Within DFT (PBEsol), Cd2SiMoO7 [Cm] (-3% uniaxial strain along [010]) is found to have a longest distance from Mo to its first shell of neighbours of 1.831 Å and a mean transverse strain of 0.972 %.
Within r²SCAN+rVV10, orthorhombic TiMo₃S₄Se₄ [#25] (+2% biaxial strain in the (010) plane) is found to have a longest distance from Mo to its first shell of neighbours of 2.539 Å and a strain normal to the (010) plane of -0.903 %.
Within PBE+D3(BJ), orthorhombic Mo₃ReS₈ [#44] (+1.2% uniaxial strain along [100]) is found to have a longest distance from Mo to its first shell of neighbours of 2.431 Å and a mean transverse strain of -0.277 %.
monoclinic ZrMoS₄ [#10] (at 2 GPa) was studied in rev-vdW-DF2, where its longest distance from Mo to its first shell of neighbours equals 2.443 Å and its change in volume equals -4.051 %.
Within PBE+D3(BJ), monoclinic ordered NbMoSe₂.₅Te₁.₅ [#6] (-1.6% uniaxial strain along [001]) is found to have a longest distance from Mo to its first shell of neighbours of 2.721 Å and a mean transverse strain of 0.245 %.
orthorhombic ordered W₀.₅Mo₀.₅ [#67] (+2% biaxial strain in the (010) plane) was studied in DFT (PBE), where its longest distance from Mo to its first shell of neighbours equals 2.802 Å and its strain normal to the (010) plane equals -1.754 %.
ZrTi3Mo4Si8 [C2] (-2.25% uniaxial strain along [100]) was studied in DFT (PBEsol), where its longest distance from Mo to its first shell of neighbours equals 2.988 Å and its mean transverse strain equals 0.896 %.
Within DFT (PBE), HfMoTiN3 [Imm2] is found to have a longest distance from Mo to its first shell of neighbours of 2.325 Å.
Within DFT (PBEsol), orthorhombic TiMo₆ [#69] (-0.8% biaxial strain in the (010) plane) is found to have a longest distance from Mo to its first shell of neighbours of 2.730 Å and a strain normal to the (010) plane of 0.732 %.
monoclinic Nb₂Mo₃ [#12] (+1% uniaxial strain along [100]) was studied in DFT (r2SCAN), where its longest distance from Mo to its first shell of neighbours equals 2.811 Å and its mean transverse strain equals -0.354 %.
Within DFT (PBEsol), orthorhombic Nb₂Mo₅ [#69] is found to have a longest distance from Mo to its first shell of neighbours of 3.204 Å.
Within DFT (PBE), AlWMo [Imm2] (at 8 GPa) is found to have a longest distance from Mo to its first shell of neighbours of 2.865 Å and a change in volume of -3.404 %.